Simulation summary

* gas-phase ion-pair formation e⁻ + MoCp(NH2) → MoCp⁺ + NH2⁻ + e⁻: CCSD(T)//ωB97X-D3(BJ) (remark: not checked against measurements) thermochemical threshold energy at 0 K 9.43 eV
* the gas-phase dissociative electron attachment e⁻ + TaF3 → TaF2⁻ + F: CCSD(T)//ωB97X-D3(BJ) (remark: not checked against measurements; a ground state's spin is unsure) thermochemical threshold energy at 0 K 5.14 eV
* gas-phase dissociative ionization e⁻ + SnMe3(CH2tBu) → SnMe3 + CH2tBu⁺ (rearranged) + 2 e⁻: r2SCAN-D4//ωB97X-D3(BJ) (remark: not checked against measurements) thermochemical threshold energy at 0 K 9.04 eV
* gas-phase dipolar dissociation e⁻ + RuBr2(CO)3 → RuBr2(CO)2⁻ + CO⁺ + e⁻: PBE0-D3(BJ)//ωB97X-D3(BJ) (remark: not checked against measurements) thermochemical threshold energy at 0 K 12.20 eV
* the gas-phase dissociative electron attachment e⁻ + RhF2(OH) → RhF2⁻ + OH: B2GP-PLYP-D3(BJ)//ωB97X-D3(BJ) (remark: not checked against measurements) thermochemical threshold energy at 0 K -0.63 eV
* dissociative attachment process e + SbO2(OH) → O + SbO(OH)⁻ in the gas phase: CCSD(T)//ωB97X-D3(BJ) (remark: not checked against measurements) thermochemical threshold energy at 0 K 1.05 eV
* gas-phase dissociative ionization e⁻ + Zr(tBu)Cl3 → ZrCl3 + tBu⁺ + 2 e⁻: B2GP-PLYP-D3(BJ)//ωB97X-D3(BJ) (remark: not checked against measurements) thermochemical threshold energy at 0 K 9.46 eV
* gas-phase ion-pair formation e⁻ + IrCp(py) → IrCp⁻ + pyridine⁺ + e⁻, py: pyridine: B2GP-PLYP-D3(BJ)//ωB97X-D3(BJ) (remark: not checked against measurements) thermochemical threshold energy at 0 K 11.89 eV
* the gas-phase dissociative ionization e⁻ + ZnEt(OtBu) → ZnEt + OtBu⁺ (rearranged) + 2 e⁻: B2GP-PLYP-D3(BJ)//ωB97X-D3(BJ) (remark: not checked against measurements) thermochemical threshold energy at 0 K 9.66 eV
* the gas-phase dissociative ionization e⁻ + Mo(NtBu)2Me → Mo(NtBu)Me⁺ + NtBu + 2 e⁻: r2SCAN-D4//ωB97X-D3(BJ) (remark: not checked against measurements) thermochemical threshold energy at 0 K 11.03 eV
* gas-phase ion-pair formation e⁻ + GeCl2(NEtMe) → GeCl2⁻ + NEtMe⁺ (rearranged) + e⁻: B2GP-PLYP-D3(BJ)//ωB97X-D3(BJ) (remark: not checked against measurements) thermochemical threshold energy at 0 K 5.05 eV
* gas-phase dissociative ionization e⁻ + Ta(NtBu)H → Ta(NtBu)⁺ + H + 2 e⁻: ωB97M-V//ωB97X-D3(BJ) (remark: not checked against measurements; a ground state's spin is unsure; spin-contaminated; lacks the spin-orbit correction) thermochemical threshold energy at 0 K 9.42 eV